First-principles data

Calculations on a Cr interstitial defect in BiSbTe3 (P2/m) (alloy with an ordered atomic arrangement) with r2SCAN+rVV10 with HSE06 band edges (remark: an unsure finite-size correction; a lower state may be missing; a charge may not be stable; such peaks were too low in GaN; this method missed its lab check on levels) yield a photoluminescence peak energy for radiative recombination of a conduction-band electron with the defect in charge state +2 of 0.27 eV.
Calculations on La-site Au in hexagonal lanthanum oxide (P-3m1) with r2SCAN with HSE06 band edges (remark: such peaks were too low in GaN) yield a free-to-bound emission peak (radiative hole capture, initial q = -1) of 1.17 eV.